Relaxed structures from a DFT study of these cases:
- an O vacancy with added H near the interface of Si4O5N2 on Si(001)
- an O vacancy near the interface of Si4O5N2 on Si(001)

They can include metastable forms and reference structures, such as a clean host or a free molecule. Learned potentials proposed many of the starting structures, and made any amorphous part.

A periodic cell (H7N22O53Si154, net moment 1 μB), relaxed in r2SCAN:
236
Lattice="11.5491 0 0 0 11.5491 0 -0.5436 -0.5228 28.8671" pbc="T T T"
O 10.891 7.335 0.186
O 0.379 11.349 0.311
O 3.288 11.321 0.333
Si 10.284 11.409 0.523
Si 9.279 3.859 0.611
O 5.134 6.029 0.599
Si 4.93 11.261 0.64
Si 2.212 3.568 0.688
Si 4.554 7.54 0.66
Si 5.212 3.297 0.843
Si 9.445 7.459 1.029
Si 2.257 7.589 1.03
Si 1.83 11.351 1.131
Si 9.545 1.786 1.818
O 5.557 8.081 1.825
Si 5.46 5.25 2.05
Si 1.78 5.529 2.039
Si 9.53 9.584 1.988
Si 5.478 1.462 2.141
Si 1.828 1.824 2.241
Si 9.344 5.529 2.257
Si 5.522 9.666 2.294
Si 1.8 9.423 2.39
Si 7.573 1.713 3.27
Si 11.338 1.849 3.412
Si 7.364 5.615 3.441
Si 11.382 5.552 3.432
Si 7.595 9.653 3.409
Si 3.635 5.559 3.515
Si 11.322 9.447 3.527
Si 3.687 1.715 3.635
Si 3.675 9.557 3.743
Si 7.481 3.643 4.731
Si 7.478 7.612 4.723
Si 7.567 -0.067 4.833
Si 11.337 7.487 4.818
Si 11.348 11.44 4.789
Si 3.684 3.677 4.913
Si 11.356 3.691 4.853
Si 3.685 7.506 4.88
Si 3.631 11.438 5.055
Si 9.391 7.519 6.143
Si 1.723 3.664 6.219
Si 5.632 3.659 6.206
Si 9.397 3.687 6.159
Si 1.718 7.515 6.184
Si 5.622 7.545 6.193
Si 5.642 11.418 6.232
Si 9.464 11.432 6.2
Si 1.655 11.42 6.253
Si 5.635 5.604 7.543
Si 9.401 5.609 7.538
Si 1.694 9.454 7.527
Si 9.431 9.463 7.513
Si 1.705 1.771 7.602
Si 5.612 1.766 7.592
Si 9.439 1.784 7.572
Si 1.721 5.599 7.56
Si 5.602 9.468 7.554
Si 7.521 1.75 8.943
Si 3.66 1.758 8.904
Si 3.675 5.588 8.883
Si 7.515 5.603 8.944
Si 11.339 5.603 8.916
Si 3.631 9.467 8.861
Si 7.523 9.469 8.908
Si 11.348 9.461 8.899
Si 11.352 1.764 8.954
Si 3.645 -0.171 10.233
Si 3.636 7.535 10.208
Si -0.184 -0.182 10.297
Si 7.509 -0.175 10.307
Si -0.189 3.675 10.295
Si 3.661 3.665 10.271
Si 7.504 3.664 10.286
Si -0.185 7.554 10.259
Si 7.516 7.553 10.268
Si 1.773 -0.168 11.644
Si 5.531 -0.179 11.617
Si 9.427 3.62 11.62
Si 5.576 3.659 11.64
Si 1.747 7.513 11.626
Si 5.543 7.58 11.561
Si 9.452 7.565 11.611
Si 9.444 -0.186 11.664
Si 1.746 3.658 11.654
Si 9.482 5.585 12.849
Si 5.552 5.66 12.878
Si 1.728 1.736 13.05
Si 5.535 1.714 13.006
Si 9.43 1.724 13.04
Si 1.725 5.583 13.004
Si 1.839 9.447 12.984
Si 5.527 9.46 12.99
Si 9.426 9.453 13.038
Si 7.542 5.675 14.08
Si 7.458 1.639 14.348
Si -0.251 5.448 14.312
Si 3.693 5.658 14.319
Si -0.091 9.413 14.269
Si -0.2 1.718 14.432
Si 3.647 1.809 14.441
Si 7.42 9.454 14.352
Si 3.696 9.43 14.502
Si 7.394 3.744 15.308
Si -0.126 7.432 15.51
Si 7.577 7.466 15.584
Si -0.261 -0.285 15.718
Si 3.673 -0.121 15.81
Si 3.648 3.805 15.771
Si 7.469 -0.244 15.861
Si -0.268 3.604 15.864
Si 3.764 7.458 15.883
Si 9.544 8.063 16.714
Si 9.092 3.741 16.841
Si 5.705 4.386 16.807
Si 1.681 6.932 16.918
Si 9.425 10.452 16.926
Si 1.638 0.13 16.992
Si 1.716 4.397 17.047
Si 5.83 6.758 16.964
H 1.623 1.631 17.071
Si 5.541 -0.102 17.281
N 9.18 5.228 17.518
O 8.373 2.44 17.72
O 1.37 7.935 18.246
O 5.311 10.057 18.195
O 6.154 3.839 18.327
N 5.695 1.252 18.442
N 9.733 7.757 18.424
O 2.031 3.752 18.545
O 6.27 7.021 18.531
Si 6.994 2.466 18.577
O 9.496 10.431 18.61
Si 9.661 6.063 18.818
Si 1.856 0.088 19.32
O 11.135 5.604 19.43
Si 9.348 9.037 19.477
N 3.551 -0.071 19.619
Si 4.433 9.963 19.561
Si 1.848 8.302 19.719
O 3.422 8.684 19.662
Si 4.586 1.337 19.797
Si 7.144 7.115 19.898
N 1.106 1.566 20.004
Si 1.988 3.125 20.031
Si 10.903 1.531 20.139
O 7.479 2.282 20.109
N 8.518 6.051 20.122
N 7.768 8.742 20.059
N 1.312 10.029 20.31
N 3.536 2.571 20.573
O 1.389 7.107 20.73
Si 0.406 5.729 20.808
O 10.372 9.122 20.805
O 5.395 9.801 20.843
O 7.604 -0.275 20.938
O 10.627 0.112 20.893
O 1.329 4.348 20.958
H 6.149 6.889 20.951
O 10.265 2.639 21.142
Si 6.997 9.793 21.139
H 2.018 10.145 21.05
Si 7.088 1.224 21.281
Si -0.189 10.302 21.289
N 5.399 1.191 21.355
Si 9.006 5.73 21.711
N 10.745 5.9 22.044
H 2.936 0.568 22.092
Si 3.919 1.662 22.082
O 8.567 4.26 22.252
Si 9.221 2.798 22.392
O 7.983 1.747 22.519
O 8.114 6.774 22.576
O 7.261 9.31 22.67
O 0.478 10.486 22.748
O 5.62 7.433 23.39
Si 7.205 7.841 23.354
O 3.963 2.086 23.656
O 10.076 2.581 23.731
Si 10.953 6.19 23.735
H 1.231 4.734 23.776
O 10.816 7.785 24.077
H 7.048 4.439 24.328
N 0.848 5.483 24.338
O 3.203 8.123 24.345
Si 0.963 10.981 24.259
O 2.475 0.012 24.387
O 9.642 5.583 24.487
O 0.006 0.643 24.703
Si 4.68 7.528 24.706
Si 3.575 1.094 24.933
N 7.815 7.773 24.954
Si 10.42 1.737 25.053
N 7.095 4.982 25.179
N 0.853 9.541 25.161
Si 8.371 6.113 25.344
O 4.887 0.293 25.435
O 4.575 6.043 25.389
Si 10.881 8.79 25.357
O 9.767 9.956 25.424
Si 2.175 8.545 25.555
O 9.154 0.951 25.677
N 5.349 8.634 25.838
Si 1.335 5.585 25.995
N 7.242 10.565 26.04
O 3.015 2.007 26.14
O 10.936 2.827 26.1
Si 7.028 8.845 26.065
Si 5.718 5.168 26.18
O 1.781 7.123 26.223
Si 8.866 11.024 26.273
O 2.471 4.518 26.438
Si 5.905 -0.066 26.67
O 10.846 7.952 26.732
O 2.941 9.426 26.658
N 5.092 3.694 26.808
Si 3.397 3.326 27.044
N 0 5.305 27.049
N 8.852 6.177 26.97
Si 4.426 9.12 27.189
O 6.466 1.312 27.31
Si -0.394 3.678 27.439
O 6.274 6.054 27.433
Si 10.438 6.55 27.452
O 7.422 8.399 27.582
Si 6.085 2.774 27.936
N 5.08 10.552 27.896
O 9.201 10.977 27.858
Si 7.605 6.812 27.975
O 0.744 2.865 28.227
O 4.326 7.896 28.22
O 7.468 3.444 28.44
O 9.936 3.698 28.464
H 1.198 7.312 28.54
N 3.202 2.999 28.753

A periodic cell (H7N22O53Si154, charge -1), relaxed in r2SCAN:
236
Lattice="11.5491 0 0 0 11.5491 0 -0.5436 -0.5228 28.8671" pbc="T T T"
O 10.907 7.332 0.174
O 0.386 11.348 0.313
O 3.295 11.321 0.334
Si 10.291 11.411 0.518
Si 9.293 3.856 0.591
O 5.137 6.03 0.597
Si 4.939 11.258 0.634
Si 2.21 3.572 0.682
Si 4.561 7.542 0.655
Si 5.207 3.294 0.838
Si 9.462 7.459 1.017
Si 2.264 7.59 1.026
Si 1.838 11.352 1.131
Si 9.553 1.788 1.813
O 5.561 8.08 1.825
Si 5.466 5.247 2.045
Si 1.788 5.531 2.039
Si 9.54 9.582 1.983
Si 5.481 1.461 2.139
Si 1.833 1.827 2.24
Si 9.363 5.527 2.241
Si 5.528 9.665 2.292
Si 1.807 9.423 2.389
Si 7.578 1.714 3.267
Si 11.343 1.85 3.412
Si 7.378 5.61 3.428
Si 11.39 5.553 3.433
Si 7.603 9.651 3.406
Si 3.644 5.559 3.515
Si 11.329 9.448 3.527
Si 3.692 1.715 3.636
Si 3.682 9.557 3.744
Si 7.487 3.644 4.731
Si 7.485 7.607 4.718
Si 7.571 -0.068 4.83
Si 11.341 7.488 4.819
Si 11.352 11.441 4.79
Si 3.688 3.677 4.915
Si 11.36 3.692 4.855
Si 3.688 7.505 4.882
Si 3.634 11.438 5.056
Si 9.394 7.519 6.145
Si 1.726 3.664 6.224
Si 5.636 3.66 6.209
Si 9.4 3.687 6.163
Si 1.721 7.515 6.188
Si 5.628 7.544 6.193
Si 5.645 11.418 6.232
Si 9.466 11.432 6.202
Si 1.658 11.421 6.256
Si 5.637 5.605 7.55
Si 9.402 5.61 7.544
Si 1.694 9.455 7.531
Si 9.431 9.464 7.516
Si 1.706 1.772 7.608
Si 5.614 1.765 7.596
Si 9.44 1.784 7.576
Si 1.722 5.6 7.566
Si 5.604 9.468 7.555
Si 7.522 1.748 8.95
Si 3.661 1.758 8.911
Si 3.675 5.59 8.892
Si 11.339 5.604 8.925
Si 3.632 9.468 8.865
Si 7.523 9.47 8.914
Si 11.347 9.462 8.905
Si 11.352 1.764 8.961
Si 7.516 5.606 8.953
Si 3.643 -0.172 10.242
Si 3.633 7.539 10.217
Si -0.186 -0.182 10.307
Si 7.508 -0.177 10.316
Si -0.19 3.674 10.304
Si 3.659 3.665 10.28
Si 7.504 3.664 10.293
Si -0.188 7.557 10.267
Si 7.514 7.558 10.28
Si 5.529 -0.182 11.628
Si 9.424 3.619 11.63
Si 5.577 3.659 11.647
Si 1.742 7.518 11.636
Si 5.537 7.587 11.574
Si 9.45 7.573 11.625
Si 1.77 -0.168 11.655
Si 9.442 -0.188 11.676
Si 1.744 3.656 11.667
Si 9.477 5.588 12.855
Si 5.547 5.662 12.883
Si 5.534 1.714 13.014
Si 1.716 5.585 13.012
Si 1.829 9.448 13.002
Si 5.519 9.462 13.012
Si 1.723 1.732 13.067
Si 9.424 1.722 13.053
Si 9.429 9.457 13.063
Si 7.536 5.683 14.087
Si -0.262 5.45 14.322
Si 3.686 5.658 14.321
Si -0.09 9.424 14.307
Si 7.452 1.637 14.363
Si -0.209 1.707 14.449
Si 7.416 9.459 14.371
Si 3.649 1.8 14.452
Si 3.682 9.437 14.525
Si 7.382 3.75 15.31
Si -0.124 7.427 15.531
Si 7.585 7.468 15.599
Si -0.251 -0.276 15.77
Si 3.652 -0.114 15.843
Si 3.632 3.803 15.769
Si 7.46 -0.244 15.885
Si -0.292 3.6 15.866
Si 3.758 7.45 15.89
Si 9.55 8.075 16.74
Si 5.686 4.392 16.803
Si 9.074 3.737 16.852
Si 1.684 6.914 16.945
Si 1.633 0.214 17.049
H 1.62 1.709 17.021
Si 1.693 4.377 17.045
Si 5.826 6.76 16.966
Si 9.42 10.465 16.961
Si 5.524 -0.114 17.311
N 9.174 5.228 17.518
O 8.299 2.448 17.685
O 5.308 10.06 18.238
O 6.113 3.85 18.327
O 1.386 7.887 18.251
N 5.663 1.258 18.446
N 9.724 7.756 18.445
O 1.983 3.666 18.526
O 6.265 7.003 18.533
Si 6.95 2.473 18.578
O 9.429 10.415 18.632
Si 9.659 6.06 18.823
Si 1.841 -0.038 19.373
O 11.136 5.605 19.424
Si 9.339 9.03 19.52
O 3.388 8.696 19.647
Si 4.408 9.953 19.605
N 3.549 -0.079 19.652
Si 1.776 8.427 19.721
Si 4.568 1.324 19.811
Si 10.678 1.504 19.866
Si 7.135 7.093 19.906
O 7.442 2.289 20.105
Si 2.019 3.174 20.051
N 8.513 6.03 20.123
N 7.748 8.715 20.077
N 1.152 10.044 20.073
N 1.142 1.555 20.167
N 3.568 2.617 20.586
O 1.327 7.191 20.732
Si 0.413 5.792 20.793
O 7.579 -0.286 20.923
O 10.659 0.165 20.908
O 1.381 4.422 20.945
O 10.316 9.148 20.859
O 5.382 9.768 20.878
H 6.14 6.842 20.953
O 10.228 2.614 21.069
Si 6.985 9.78 21.146
H 1.177 1.35 21.175
Si -0.148 10.33 21.186
Si 7.083 1.216 21.278
N 5.394 1.179 21.37
Si 9.009 5.703 21.709
N 10.746 5.894 22.038
H 2.908 0.655 22.111
Si 3.941 1.702 22.095
Si 9.245 2.77 22.337
O 8.576 4.243 22.265
O 7.983 1.739 22.509
O 8.123 6.752 22.585
O 7.27 9.307 22.683
O 0.537 10.477 22.676
Si 7.222 7.833 23.348
O 5.637 7.418 23.392
O 3.992 2.106 23.678
O 10.091 2.565 23.696
H 1.321 4.829 23.72
Si 10.956 6.186 23.72
O 10.802 7.776 24.073
Si 0.985 10.957 24.175
H 7.081 4.411 24.344
N 0.854 5.486 24.33
O 3.22 8.11 24.342
O 2.495 0.009 24.372
O 9.661 5.569 24.499
O 0.025 0.615 24.654
Si 4.697 7.523 24.701
Si 3.583 1.088 24.928
Si 10.452 1.72 25.005
N 7.824 7.766 24.954
N 0.869 9.532 25.123
N 7.111 4.973 25.184
Si 8.385 6.109 25.336
Si 10.898 8.788 25.338
O 4.898 0.292 25.44
O 4.59 6.041 25.394
O 9.778 9.947 25.43
Si 2.184 8.541 25.538
O 9.19 0.95 25.671
N 5.363 8.634 25.835
Si 1.345 5.586 25.98
N 7.257 10.567 26.04
O 3.024 1.995 26.146
O 10.991 2.803 26.06
Si 7.043 8.845 26.058
Si 5.733 5.164 26.179
O 1.801 7.12 26.225
Si 8.886 11.027 26.263
O 2.478 4.514 26.429
O 2.948 9.422 26.648
Si 5.919 -0.067 26.667
O 10.87 7.952 26.722
N 5.098 3.692 26.809
Si 3.401 3.321 27.035
N 0.006 5.297 27.031
N 8.864 6.181 26.966
Si 4.433 9.12 27.178
O 6.478 1.309 27.316
Si -0.388 3.663 27.399
O 6.286 6.05 27.436
Si 10.453 6.551 27.436
O 7.43 8.401 27.58
Si 6.083 2.769 27.935
N 5.088 10.55 27.893
O 9.209 10.983 27.856
Si 7.617 6.814 27.967
O 0.736 2.868 28.231
O 4.334 7.901 28.219
O 9.917 3.665 28.398
O 7.453 3.45 28.461
H 1.207 7.311 28.536
N 3.199 3.001 28.748

A periodic cell (H7N22O53Si154, charge -1), relaxed in r2SCAN:
236
Lattice="11.5491 0 0 0 11.5491 0 -0.5436 -0.5228 28.8671" pbc="T T T"
O 10.893 7.345 0.18
O 0.375 11.348 0.308
O 3.285 11.32 0.33
Si 10.28 11.412 0.51
Si 9.282 3.864 0.611
O 5.131 6.031 0.598
Si 4.928 11.258 0.632
Si 2.21 3.57 0.673
Si 4.551 7.541 0.655
Si 5.214 3.3 0.837
Si 9.446 7.462 1.02
Si 2.254 7.591 1.026
Si 1.827 11.351 1.127
Si 9.543 1.787 1.814
O 5.553 8.083 1.822
Si 5.457 5.251 2.049
Si 1.776 5.529 2.033
Si 9.526 9.586 1.981
Si 5.475 1.462 2.134
Si 1.824 1.828 2.233
Si 9.338 5.536 2.255
Si 5.517 9.667 2.292
Si 1.796 9.424 2.388
Si 7.569 1.714 3.268
Si 11.336 1.85 3.409
Si 7.36 5.619 3.442
Si 11.377 5.554 3.43
Si 7.592 9.655 3.407
Si 3.63 5.559 3.512
Si 11.317 9.449 3.524
Si 3.684 1.717 3.629
Si 3.671 9.558 3.743
Si 7.477 3.645 4.731
Si 7.473 7.615 4.725
Si 7.563 -0.065 4.833
Si 11.332 7.489 4.816
Si 11.344 11.442 4.788
Si 3.68 3.677 4.912
Si 11.351 3.692 4.852
Si 3.679 7.506 4.88
Si 3.627 11.441 5.053
Si 9.386 7.521 6.146
Si 1.718 3.664 6.22
Si 5.627 3.66 6.207
Si 9.393 3.688 6.161
Si 1.712 7.516 6.185
Si 5.617 7.547 6.197
Si 5.637 11.42 6.233
Si 9.46 11.434 6.202
Si 1.651 11.422 6.253
Si 5.63 5.605 7.547
Si 9.396 5.61 7.542
Si 1.689 9.456 7.529
Si 9.426 9.466 7.517
Si 1.7 1.772 7.605
Si 5.607 1.767 7.596
Si 9.434 1.786 7.576
Si 1.716 5.6 7.562
Si 5.597 9.47 7.558
Si 3.654 1.759 8.909
Si 7.516 1.751 8.949
Si 3.668 5.589 8.887
Si 11.334 5.604 8.921
Si 3.625 9.47 8.865
Si 7.518 9.471 8.915
Si 11.343 9.463 8.903
Si 11.347 1.765 8.959
Si 7.51 5.604 8.95
Si 3.638 -0.17 10.24
Si 3.628 7.537 10.213
Si -0.189 -0.181 10.305
Si 7.504 -0.174 10.316
Si -0.193 3.675 10.302
Si 3.654 3.666 10.277
Si 7.499 3.665 10.296
Si -0.19 7.557 10.264
Si 7.511 7.554 10.276
Si 5.523 -0.178 11.626
Si 9.424 3.621 11.63
Si 5.568 3.66 11.648
Si 1.741 7.515 11.633
Si 5.534 7.582 11.567
Si 9.449 7.566 11.62
Si 1.767 -0.166 11.655
Si 9.441 -0.184 11.675
Si 1.74 3.658 11.665
Si 9.483 5.587 12.86
Si 5.542 5.663 12.884
Si 5.526 1.716 13.017
Si 1.716 5.585 13.012
Si 1.831 9.447 12.995
Si 5.517 9.46 13
Si 1.72 1.735 13.066
Si 9.429 1.726 13.054
Si 9.424 9.453 13.05
Si 7.535 5.679 14.08
Si -0.254 5.438 14.331
Si 3.682 5.66 14.328
Si -0.095 9.42 14.288
Si 7.451 1.644 14.353
Si 7.412 9.457 14.359
Si -0.204 1.714 14.456
Si 3.639 1.805 14.459
Si 3.686 9.436 14.516
Si 7.397 3.752 15.311
Si -0.129 7.429 15.519
Si 7.575 7.466 15.588
Si -0.26 -0.284 15.749
Si 3.647 -0.121 15.836
Si 3.634 3.809 15.78
Si 7.458 -0.241 15.863
Si -0.271 3.595 15.895
Si 3.753 7.459 15.894
Si 9.541 8.067 16.722
Si 5.697 4.386 16.803
Si 9.095 3.724 16.853
Si 1.671 6.934 16.942
Si 9.412 10.459 16.931
Si 1.621 0.145 17.045
Si 5.826 6.755 16.966
H 1.615 1.645 17.053
Si 1.714 4.391 17.088
Si 5.53 -0.104 17.29
N 9.181 5.217 17.52
O 8.306 2.43 17.659
O 5.316 10.052 18.201
O 6.131 3.843 18.323
O 1.36 7.951 18.254
N 5.684 1.251 18.439
N 9.728 7.748 18.428
O 6.273 7.006 18.531
Si 6.972 2.465 18.568
O 2.057 3.758 18.573
O 9.43 10.41 18.601
Si 9.67 6.051 18.82
Si 1.863 0.131 19.381
O 11.149 5.609 19.426
Si 9.341 9.031 19.487
N 3.568 -0.072 19.633
Si 4.43 9.963 19.568
Si 1.836 8.324 19.731
O 3.418 8.684 19.657
Si 4.6 1.333 19.815
Si 10.828 1.588 19.83
Si 7.148 7.089 19.901
N 1.158 1.569 20.053
O 7.473 2.286 20.09
Si 1.999 3.096 20.062
N 8.524 6.029 20.122
N 7.765 8.711 20.072
N 1.315 10.035 20.326
N 3.584 2.588 20.593
O 1.391 7.113 20.732
O 10.644 0.166 20.773
Si 0.425 5.721 20.804
O 10.366 9.156 20.8
O 5.395 9.776 20.849
O 7.606 -0.297 20.914
H 6.151 6.847 20.949
O 1.363 4.363 20.969
O 10.312 2.632 21.082
Si 6.997 9.779 21.134
H 2.004 10.138 21.083
Si -0.218 10.386 21.247
Si 7.122 1.214 21.265
N 5.433 1.176 21.368
Si 9.016 5.695 21.707
N 10.754 5.895 22.039
H 2.982 0.57 22.108
Si 3.956 1.669 22.087
Si 9.299 2.764 22.319
O 8.6 4.229 22.254
O 8.045 1.721 22.484
O 8.12 6.74 22.584
O 7.267 9.296 22.67
O 0.425 10.543 22.739
Si 7.216 7.823 23.341
O 5.628 7.419 23.386
O 3.986 2.095 23.668
O 10.113 2.565 23.703
Si 10.959 6.182 23.723
H 1.265 4.76 23.754
O 10.811 7.774 24.075
Si 0.949 10.997 24.237
H 7.083 4.405 24.342
N 0.855 5.48 24.335
O 3.21 8.116 24.335
O 2.47 0.019 24.378
O 9.659 5.572 24.498
Si 4.687 7.521 24.696
O 0.019 0.644 24.772
Si 3.572 1.094 24.923
N 7.817 7.763 24.949
Si 10.415 1.743 25.037
N 0.857 9.541 25.132
N 7.107 4.972 25.18
Si 8.382 6.107 25.335
Si 10.887 8.791 25.34
O 4.878 0.284 25.439
O 4.583 6.038 25.387
O 9.766 9.953 25.419
Si 2.176 8.549 25.535
O 9.141 0.953 25.656
N 5.352 8.628 25.833
Si 1.341 5.589 25.986
N 7.241 10.561 26.036
O 3.018 2.005 26.139
O 10.887 2.84 26.106
Si 7.032 8.84 26.053
Si 5.728 5.162 26.172
O 1.787 7.128 26.217
Si 8.866 11.028 26.255
O 2.478 4.525 26.439
O 2.942 9.426 26.644
Si 5.903 -0.072 26.663
O 10.853 7.963 26.727
N 5.098 3.692 26.805
Si 3.4 3.326 27.034
N 0.007 5.313 27.047
N 8.859 6.179 26.966
Si 4.425 9.116 27.178
O 6.462 1.304 27.313
Si -0.401 3.688 27.432
O 6.279 6.049 27.43
Si 10.444 6.56 27.443
O 7.423 8.398 27.576
O 9.202 10.986 27.846
Si 6.089 2.771 27.929
N 5.079 10.544 27.893
Si 7.609 6.812 27.965
O 0.747 2.87 28.209
O 4.321 7.895 28.215
O 7.48 3.434 28.428
O 9.954 3.72 28.491
H 1.2 7.317 28.536
N 3.204 3 28.747

A periodic cell (H7N22O53Si154, charge -1), relaxed in r2SCAN:
236
Lattice="11.5491 0 0 0 11.5491 0 -0.5436 -0.5228 28.8671" pbc="T T T"
O 10.897 7.318 0.167
O 3.29 11.325 0.333
O 0.38 11.352 0.313
Si 10.286 11.406 0.524
Si 9.284 3.853 0.58
O 5.134 6.03 0.595
Si 4.934 11.261 0.632
Si 2.208 3.577 0.693
Si 4.558 7.542 0.654
Si 5.197 3.293 0.834
Si 9.453 7.456 1.01
Si 2.26 7.591 1.022
Si 1.833 11.355 1.129
Si 9.548 1.788 1.809
O 5.552 8.079 1.83
Si 5.463 5.245 2.041
Si 1.788 5.536 2.043
Si 9.538 9.577 1.982
Si 5.476 1.462 2.136
Si 1.831 1.828 2.243
Si 9.361 5.523 2.233
Si 5.524 9.667 2.289
Si 1.804 9.424 2.385
Si 7.574 1.714 3.263
Si 11.339 1.851 3.409
Si 7.377 5.607 3.422
Si 11.387 5.554 3.429
Si 7.6 9.65 3.402
Si 3.644 5.561 3.515
Si 11.327 9.446 3.524
Si 3.69 1.715 3.636
Si 3.678 9.559 3.74
Si 7.484 3.643 4.726
Si 7.483 7.605 4.712
Si 7.568 -0.068 4.825
Si 11.34 7.487 4.816
Si 11.349 11.441 4.785
Si 3.686 3.678 4.912
Si 11.357 3.693 4.851
Si 3.688 7.508 4.879
Si 3.631 11.439 5.054
Si 9.392 7.519 6.14
Si 1.724 3.665 6.218
Si 5.634 3.66 6.204
Si 9.397 3.688 6.157
Si 1.72 7.515 6.183
Si 5.627 7.544 6.188
Si 5.644 11.418 6.228
Si 9.464 11.433 6.196
Si 1.654 11.422 6.251
Si 5.635 5.606 7.543
Si 9.4 5.611 7.537
Si 1.692 9.456 7.526
Si 9.43 9.465 7.51
Si 1.704 1.773 7.601
Si 5.612 1.766 7.59
Si 9.439 1.784 7.57
Si 1.721 5.6 7.561
Si 5.604 9.468 7.55
Si 7.521 1.75 8.941
Si 3.659 1.759 8.904
Si 3.674 5.591 8.885
Si 7.515 5.607 8.945
Si 11.337 5.605 8.918
Si 3.63 9.469 8.858
Si 7.522 9.471 8.907
Si 11.345 9.463 8.898
Si 11.35 1.765 8.954
Si 3.642 -0.171 10.234
Si 3.631 7.54 10.209
Si -0.188 -0.181 10.3
Si 7.507 -0.175 10.308
Si -0.192 3.675 10.297
Si 3.658 3.666 10.273
Si 7.503 3.665 10.284
Si -0.189 7.558 10.26
Si 7.513 7.558 10.27
Si 1.769 -0.166 11.648
Si 5.528 -0.179 11.618
Si 9.422 3.62 11.621
Si 5.577 3.66 11.638
Si 1.741 7.518 11.628
Si 5.538 7.588 11.563
Si 9.448 7.572 11.615
Si 9.441 -0.185 11.667
Si 1.742 3.657 11.658
Si 9.475 5.588 12.845
Si 5.545 5.664 12.872
Si 5.533 1.716 13.005
Si 9.425 1.725 13.046
Si 1.716 5.585 13.003
Si 1.83 9.45 12.992
Si 5.522 9.464 12.999
Si 9.425 9.458 13.049
Si 1.722 1.736 13.058
Si 7.533 5.687 14.075
Si -0.264 5.454 14.311
Si 3.686 5.658 14.313
Si -0.095 9.422 14.288
Si 7.452 1.635 14.354
Si -0.209 1.71 14.442
Si 3.649 1.803 14.442
Si 7.416 9.463 14.362
Si 3.687 9.438 14.509
Si 7.37 3.751 15.293
Si -0.125 7.431 15.517
Si 7.582 7.472 15.588
Si -0.237 -0.279 15.749
Si 3.656 -0.115 15.824
Si 3.631 3.804 15.763
Si 7.462 -0.243 15.882
Si -0.286 3.608 15.858
Si 3.756 7.455 15.876
Si 9.548 8.075 16.726
Si 9.063 3.757 16.828
Si 5.685 4.396 16.798
Si 1.682 6.921 16.93
Si 9.432 10.461 16.946
Si 1.651 0.175 17.043
H 1.631 1.674 16.998
Si 1.7 4.389 17.049
Si 5.822 6.766 16.955
Si 5.52 -0.106 17.303
N 9.155 5.245 17.502
O 8.322 2.459 17.687
O 1.379 7.9 18.23
O 5.295 10.068 18.224
O 6.128 3.855 18.318
N 5.665 1.268 18.436
N 9.72 7.765 18.432
O 2.001 3.722 18.532
O 6.258 7.019 18.52
Si 6.959 2.476 18.571
O 9.472 10.43 18.624
Si 9.643 6.071 18.81
H 10.246 1.541 18.901
Si 1.813 0.004 19.391
O 11.11 5.595 19.41
Si 9.347 9.041 19.509
N 3.533 -0.065 19.63
O 3.379 8.701 19.637
Si 4.388 9.968 19.588
Si 1.767 8.428 19.704
Si 4.549 1.338 19.795
Si 7.127 7.12 19.891
N 1.081 1.55 20.028
Si 1.95 3.104 20.031
O 7.464 2.29 20.094
N 8.498 6.049 20.111
N 7.748 8.741 20.056
N 1.143 10.046 20.07
Si 10.903 1.488 20.208
N 3.515 2.585 20.57
O 1.318 7.175 20.702
Si 0.402 5.772 20.775
O 7.573 -0.27 20.924
O 1.319 4.377 20.929
H 6.131 6.882 20.942
O 10.319 9.121 20.855
O 5.373 9.787 20.857
O 10.619 0.102 20.988
Si 6.974 9.796 21.13
O 10.256 2.64 21.154
Si -0.124 10.273 21.213
Si 7.065 1.231 21.268
N 5.38 1.207 21.351
Si 8.998 5.729 21.696
N 10.733 5.903 22.025
H 2.912 0.587 22.099
Si 3.896 1.673 22.075
O 8.553 4.265 22.248
Si 9.206 2.8 22.387
O 7.963 1.754 22.508
O 8.108 6.769 22.574
O 7.251 9.316 22.667
O 0.548 10.407 22.695
Si 7.203 7.846 23.339
O 5.62 7.428 23.388
O 3.957 2.095 23.658
O 10.035 2.596 23.747
H 1.288 4.808 23.716
Si 10.946 6.193 23.709
O 10.8 7.782 24.07
Si 0.978 10.945 24.179
H 7.045 4.44 24.319
N 0.841 5.486 24.319
O 3.203 8.118 24.348
O 2.479 0 24.39
O 9.645 5.58 24.483
O -0.007 0.607 24.599
Si 4.681 7.531 24.698
Si 3.569 1.089 24.919
N 7.811 7.775 24.944
Si 10.448 1.713 25.017
N 7.094 4.981 25.173
N 0.854 9.537 25.151
Si 8.37 6.116 25.325
Si 10.887 8.787 25.343
O 4.89 0.299 25.431
O 4.575 6.047 25.39
O 9.764 9.943 25.436
Si 2.17 8.54 25.55
O 9.194 0.948 25.701
N 5.351 8.639 25.832
Si 1.33 5.58 25.97
N 7.247 10.572 26.037
O 3.017 1.994 26.143
O 11.035 2.776 26.065
Si 7.031 8.85 26.052
Si 5.718 5.169 26.173
O 1.784 7.113 26.223
Si 8.876 11.021 26.274
O 2.463 4.51 26.422
Si 5.907 -0.061 26.66
O 10.855 7.943 26.721
O 2.936 9.412 26.664
N 5.086 3.696 26.803
Si 3.39 3.322 27.03
N -0.009 5.288 27.022
N 8.848 6.179 26.955
Si 4.428 9.122 27.181
O 6.47 1.315 27.309
Si -0.391 3.654 27.398
O 6.274 6.052 27.429
Si 10.438 6.54 27.428
O 7.421 8.402 27.573
Si 6.07 2.773 27.93
N 5.079 10.556 27.889
O 9.194 10.964 27.866
Si 7.606 6.815 27.959
O 4.343 7.903 28.223
O 0.717 2.872 28.258
O 9.887 3.648 28.361
O 7.432 3.457 28.469
H 1.197 7.306 28.533
N 3.189 3.004 28.745
